* α-aluminum oxide in R-3c, Cl–Y defect pair (Cl(O)–Y(Al)), charge +1, atom: Y with 9 O at 2.02 to 3.00 Å and 1 Cl at 2.54 Å, part of the defect: r2SCAN ΔSCF (remark: such values missed their lab check, which had only other elements) Y 3d core-level binding energy shift relative to substitutional Y on the Al site in charge state 0 0.63 eV, initial-state term of ΔEB(Y 3d) (reference: Y on the Al site, defect charge 0) 0.79 eV, Y 3d XPS shift due to final-state effects (referenced to yttrium substituting for aluminum in the 0 charge state) -0.16 eV